Compound  Space group  Case  measured  Functional  Remark  Result
LaSi  P21/m  -  LaSi (orthorhombic, Pnma): density 5.386 g/cm³ (X-ray density)  r2SCAN  -  a 4.595 Å; lattice parameter b 3.988 Å; lattice parameter c 6.097 Å; density 5.357 g/cc; mean NN distance 2.831 Å; average distance from Si to its 2 nearest neighbors 2.512 Å
In4Se3S2  C2/m  Sb substituting for Se (5-fold site), 16.7% Sb  -  optB86b-vdW  -  N(E) within ~0.4 eV of E_F 0.237 states/eV per atom
SrCaCo4GaB3  C2  -  -  SCAN+rVV10  doubtful: it includes the strain energy of another functional's geometry  mixing energy relative to SrCaCo4Ga4 and SrCaCo4B4 in the F222 structure 60.48 meV atom⁻¹
potassium copper hydride KCuH2  C2/m  (1 1 0) surface, 12.5 Å film  -  HISS  -  calculated E_g^dir 3.180 eV